Computed values

r²SCAN run on V2RuIr (space group Cmcm) finished: nearest-neighbour spacing d(V–V) = 2.48 Å, NN V–Ir separation = 2.61 Å, NN V–Ru separation = 2.62 Å
r²SCAN+U run on LaMoF6 (space group C2/m) finished: NN Mo–F separation = 2.04 Å, NN La–F separation = 2.42 Å
r²SCAN run on PbNpZrO6 (space group P-31c) finished: NN Np–O separation = 2.07 Å, NN Zr–O separation = 2.11 Å, NN Pb–O separation = 2.58 Å
r²SCAN+rVV10 run on Tl2SrNb2O7 (space group C2/m) finished: NN Nb–O separation = 1.86 Å, NN Tl–O separation = 2.58 Å, NN Sr–O separation = 2.73 Å
r²SCAN run on Cr4Al8Si3 (space group P-1) finished: NN Cr–Si separation = 2.27 Å, NN Cr–Al separation = 2.42 Å, NN Al–Si separation = 2.50 Å
r²SCAN run on CaPd3Ga5 (space group Cmcm) finished: NN Pd–Ga separation = 2.47 Å, nearest-neighbour spacing d(Ga–Ga) = 2.52 Å, NN Ca–Pd separation = 3.26 Å
r²SCAN+rVV10 run on KLiTlBi (space group R3m) finished: NN Li–Bi separation = 2.79 Å, NN Li–Tl separation = 3.22 Å, NN K–Tl separation = 3.61 Å
r²SCAN run on Sc2Si (space group P4/nmm) finished: NN Sc–Si separation = 2.79 Å
r²SCAN run on Ba2Mg12Ag7 (space group P-6) finished: NN Mg–Ag separation = 2.66 Å, NN Ba–Mg separation = 3.58 Å, NN Ba–Ag separation = 3.60 Å
r²SCAN run on FeCu4Au5 (space group P4/mmm) finished: NN Cu–Au separation = 2.70 Å, NN Fe–Au separation = 2.75 Å
r²SCAN run on CePt2In (space group P6_3/mmc) finished: NN Pt–In separation = 2.78 Å, NN Ce–Pt separation = 3.06 Å
r²SCAN run on ZnTi5N6 (space group C2/m) finished: NN Ti–N separation = 2.10 Å, NN Zn–N separation = 2.14 Å